First-principles data

## CSi2(110) (space group No. 74), 5.1 Å film
DFT-PBEsol results
electron affinity: 4.2 eV

## PdNiSn2 (space group Pmn21), (100) surface, 7.7 Å film
DFT-PBEsol results
work function: 4.4 eV

## LiH2N (space group No. 5)
DFT-r2SCAN results
computed widest gap near the Fermi level: 3.972 eV
computed gap between filled and empty levels: 3.972 eV

## SrCaSi (space group No. 62), neutral Ca interstitial, 24-atom cell
DFT-PBEsol results
largest shift of a host atom: 0.607 Å

## 3R-TaS2, 2D sheet, 1 layer
PBE+D3(BJ) results
cleavage energy: 0.5 J/m2

## CsCl-type RuAl, vanadium on the Al site, 1 in 16
DFT-PBEsol results
density of states within about 0.4 eV of the Fermi level: 0.683 states/eV per atom

## ZnSiN2 (space group R3m), (11-20) surface, 9.2 Å film
DFT-PBE results
ionization energy: 5.4 eV

## FeCo3PtNi3 (space group No. 25)
DFT-r2SCAN results
density of states within about 0.4 eV of the Fermi level: 0.893 states/eV per atom
spin polarisation near the Fermi level: -69.71 %
largest spin moment on one atom: 2.993 μB

## PtGa(110) (space group No. 198), 3.5 Å film
DFT-PBE results
remark: doubtful: it includes the strain energy of another functional's geometry
surface energy: 1.1 J/m2

## VPBr (space group No. 186), 2D sheet, 2 layers
DFT (LDA) results
net moment: 0.1 μB/atom

## NbMo3C2N2 (space group No. 156), P on the C site (next to 6 Mo), 1 in 8
DFT (LDA) results
density of states within about 0.4 eV of the Fermi level: 0.306 states/eV per atom

## rutile TiO2 (space group No. 136), Ag on the Ti site, 1 in 16
AM05 results
net spin moment of the cell: 0.999 μB
largest spin moment on one atom: 0.305 μB